formula & space group & functional & elastic constant (C11) [GPa] & elastic constant (C12) [GPa] & elastic constant (C13) [GPa] & elastic constant (C33) [GPa] & elastic constant (C44) [GPa] & elastic constant (C66) [GPa] \\
\hline
Ca2GaGe2 & P4/mbm & r2SCAN & 75.0 & 48.8 & 24.2 & 131 & 47.2 & 41.8 \\